Simulation summary

Calculations on a neutral Li interstitial in YAlO3 (space group Imma) (40-atom cell) with PBEsol yield a net magnetic moment of the simulation cell (spin only) of 0.934 Bohr magnetons and a largest on-site spin moment of 0.226 Bohr magnetons. With PBEsol, we obtain for Ge-site Ga (4-fold site) in SnGe2N4 (space group R3m) (site fraction 1/8) a net magnetic moment of the simulation cell (spin only) of 0.999 Bohr magnetons and a largest on-site spin moment of 0.076 Bohr magnetons. With r2SCAN, we obtain for the neutral O vacancy (site 2 of 6) in TaNbO5 (space group P2/m) (28-atom supercell) (remark: doubtful: the moment doesn't fit the electron count, so bands are partly filled on this k-mesh) a net magnetic moment of the simulation cell (spin only) of 1.743 Bohr magnetons and a largest on-site spin moment of 0.557 Bohr magnetons. With PBE, we obtain for the neutral vanadium vacancy (8-fold site) in TaNbV2O10 (space group Pm) (28-atom supercell) (remark: doubtful: the moment doesn't fit the electron count, so bands are partly filled on this k-mesh) a net magnetic moment of the simulation cell (spin only) of 1.877 Bohr magnetons and a largest on-site spin moment of 0.619 Bohr magnetons. With PBEsol, we obtain for a neutral Sn vacancy in Ba2ZrSnO6 (space group Fm-3m) (40-atom cell) (remark: doubtful: the moment doesn't fit the electron count, so bands are partly filled on this k-mesh) a net magnetic moment of the simulation cell (spin only) of 3.333 Bohr magnetons and a largest on-site spin moment of 0.432 Bohr magnetons. Calculations on Te substituting for Cl (next to 6 K) in CsK5Cl6 (space group C2/m) (5.56% Te) with PBE (remark: doubtful) yield a net magnetic moment of the simulation cell (spin only) of 1 Bohr magnetons and a largest on-site spin moment of 0.349 Bohr magnetons. Calculations on a neutral interstitial Li atom in CoV2O4 (space group Fd-3m) (28-atom supercell) with PBEsol (remark: doubtful: the result may have an error that comes from the set-up or the analysis) yield a net magnetic moment of the simulation cell (spin only) of 4.259 Bohr magnetons. Calculations on a neutral S-on-Mo antisite defect (next to 6 S) in ordered MoS1.5Se0.5 (space group P3m1) (24-atom supercell) with LAK (remark: doubtful: the moment doesn't fit the electron count, so bands are partly filled on this k-mesh) yield a net magnetic moment of the simulation cell (spin only) of 1.125 Bohr magnetons and a largest on-site spin moment of 0.253 Bohr magnetons. Calculations on a neutral interstitial H atom in ScGaAl2O6 (space group R3) (40-atom supercell) with PBEsol yield a net magnetic moment of the simulation cell (spin only) of 1 Bohr magnetons and a largest on-site spin moment of 0.295 Bohr magnetons. With HSE06+D3(BJ), we obtain for a neutral Mg vacancy (3-fold site) in Mg2AsBr (space group R3m) (28-atom cell) (remark: doubtful: the moment doesn't fit the electron count, so bands are partly filled on this k-mesh) a net magnetic moment of the simulation cell (spin only) of 0.503 Bohr magnetons and a largest on-site spin moment of 0.069 Bohr magnetons. With r2SCAN, we obtain for a neutral C vacancy in 2H-SiC (space group P63mc) (48-atom cell) a net magnetic moment of the simulation cell (spin only) of 2 Bohr magnetons and a largest on-site spin moment of 0.111 Bohr magnetons. Calculations on Sb-site Si (site 1 of 2) in GaAl4As3Sb2 (space group Cm) (site fraction 1/6) with optB88-vdW (remark: doubtful) yield a net magnetic moment of the simulation cell (spin only) of 0.040 Bohr magnetons and a largest on-site spin moment of 0.008 Bohr magnetons. With LDA, we obtain for Cl-site Se in matlockite (PbFCl) (site fraction 1/8) a net magnetic moment of the simulation cell (spin only) of 1 Bohr magnetons and a largest on-site spin moment of 0.806 Bohr magnetons. With PBEsol, we obtain for Sb substituting for Se in MnSe2O6 (space group P21/c) (12.5% Sb) a net magnetic moment of the simulation cell (spin only) of 11 Bohr magnetons and a largest on-site spin moment of 2.668 Bohr magnetons. With r2SCAN, we obtain for P substituting for O (4-fold site) in InAlO3 (space group P63/mmc) (1 in 18) a net magnetic moment of the simulation cell (spin only) of 1.001 Bohr magnetons and a largest on-site spin moment of 0.294 Bohr magnetons. Calculations on Si-site Bi in YScSi2O7 (space group C2) (site fraction 1/6) with r2SCAN yield a net magnetic moment of the simulation cell (spin only) of 1 Bohr magnetons and a largest on-site spin moment of 0.348 Bohr magnetons.